A Ga atom (bonded to 4 O; to 5 O without the defect; 3.25 Å from the defect) at interstitial H (charge -1; as a hydroxyl; nearest metals Ga at 2.5 Å, In at 2.8 Å, Zn at 3.1 Å, Ga at 3.2 Å and Zn at 5.4 Å) in amorphous InGaZnO₄ with a low mass density of 5.24 g cm⁻³ was studied in HSE06 on r²SCAN geometries (remark: such values missed their lab check; a learned potential made the glass; it may ionize in a larger cell; metals trap two of the electrons, and in HSE06 such forms are almost never as stable as charge +1; includes a lasting rearrangement of the glass; the sign means little, as η is near 1), where its C_Q (e²qQ/h) of ⁷¹Ga equals 22.6 MHz.